DFT results

Formula & Symmetry & Case & Method & Remark & Result \\
\hline
FeNbS$_4$ & P-6m2 & H$_{\mathrm{i}}^{0}$ center, supercell of 24 atoms & rVV10 & - & largest shift of a host atom 0.140 Å \\
wolframite-type ScTaO4 & P2/c & (010) surface, 11.3 Å film & B3LYP & - & ionization potential 8.19 eV \\
PbSiSn$_2$ & R3m & (11-20) face, slab thickness = 4.5 Å & PBE+SOC & doubtful & density of states within about 0.2 eV of the Fermi level 0.616 states/eV per atom \\
lithium bromide & - & (001)-oriented film, approximately 14 Å thick & PBE+D3(BJ) & - & electron affinity 1.58 eV \\
Cl$_6$GeZn & C2 & two-dimensional crystal, 2 layers thick & r²SCAN+D3(BJ) & - & ionization potential 8.01 eV \\
In3GaN4 & P-43m & - & PET-OMat-S+D3(BJ) (machine-learned potential) & - & volume 14.6 Å³/atom \\
CuIn$_4$ & Ccce & (110) face, slab thickness = 10.9 Å & LDA & - & theoretical band gap 0.00 eV \\
vaesite (nickel disulphide) & - & (110) face, slab thickness = 7.8 Å & revPBE & - & density of states within about 0.2 eV of the Fermi level 0.694 states/eV per atom \\
Cl$_4$N$_4$SnTiZr$_2$ & Fmm2 & Ti$_{\mathrm{Zr}}^{0}$ center, 36-atom cell, chemical potentials of the pure elements & optB88-vdW & doubtful: it includes the strain energy of another functional's geometry & formation energy 0.60 eV \\
tetragonal lead(II) titanate & P4mm & Pb$_{\mathrm{Ti}}^{0}$ center, 30-atom cell, chemical potentials of the pure elements & PBEsol & - & formation energy 7.77 eV \\
LaPt$_5$ & P6/mmm & - & PBE & - & density of states within about 0.4 eV of the Fermi level 0.700 states/eV per atom \\
IrCoGeSi & P21 & - & PBE & - & formation energy -0.34 eV/atom \\